With HSE06 hybrid DFT, we obtain for MnHf3Te8 (R-3m) a theoretical band gap Eg of 0.0 eV.

Calculations on Co5CuGe3 (P6_3/mcm) with r2SCAN meta-GGA yield a theoretical band gap Eg of 0.0 eV.

With HSE06 hybrid DFT, we obtain for BaRhIrO6 (P312) a theoretical band gap Eg of 0.3 eV.

With HSE06 hybrid DFT, we obtain for NaTlZrCl6 (P-31c) a theoretical band gap Eg of 3.7 eV.